c-Si, F_i-Zn_Si, charge +1, spin 1, about Cs symmetry, nucleus: F with 1 Si at 1.64 Å and 1 Zn at 2.09 Å, part of the defect, 3.1 Å from the atom with the most spin | r²SCAN on HSE06 geometries (remark: the ground state is unsure; not fully relaxed; sensitive to the k-mesh) | site spin magnetisation (Voronoi-cell integration) 0.024 electrons
4H-SiC (P6_3mc), Co_Si defect, 4H polytype, charge 0, spin 1/2, on the hexagonal site of Si, about Cs symmetry, nucleus: Si with 4 C at 1.88 to 1.89 Å, 3.12 Å from the atom with the most spin, mean of 3 alike | r²SCAN on HSE06 geometries (remark: may be spin-contaminated) | site spin magnetisation (Voronoi-cell integration) 0.015 electrons
m-HfO2, As_O defect, charge +2, spin 1/2, on the O site with 3 Hf at a mean 2.08 Å, about C1 symmetry, nucleus: Hf with 6 O at 2.02 to 2.29 Å and 1 As at 2.83 Å, 2.83 Å from the atom with the most spin | DD-PBE0 on HSE06 geometries (remark: this charge is never the stable one) | site spin magnetisation (Voronoi-cell integration) 0.096 electrons
quartz (SiO2) (P3_221), Sc_Si defect, charge 0, spin 1/2, about C1 symmetry, nucleus: Sc with 4 O at 1.89 to 2.11 Å, part of the defect, 2.11 Å from the atom with the most spin | PBEsol on HSE06 geometries (remark: HSE06, which gave the structure, may spread the hole too far) | site spin magnetisation (Voronoi-cell integration) -0.018 electrons
beta-Si3N4 (P6_3/m), Fe_i defect, charge 0, spin 1, about S6 symmetry, nucleus: Si with 4 N at 1.73 to 1.74 Å, 3.46 Å from the atom with the most spin, mean of 6 alike | DD-PBE0 on HSE06 geometries | site spin magnetisation (Voronoi-cell integration) -0.004 electrons